Computed values

Sr3Mg2Bi4 (space group C2/m) | DFT (r2SCAN) | d$_{avg}$ (Bi site to first-shell neighbours) 2.980 Å
Bi3 Mo1 P1 Re1 (space group Cm) | DFT (PBEsol) | d$_{avg}$ (Bi site to first-shell neighbours) 3.034 Å
Bi7 P1 S12 (space group Pm) | HSE06+D3 | d$_{avg}$ (Bi site to first-shell neighbours) 2.741 Å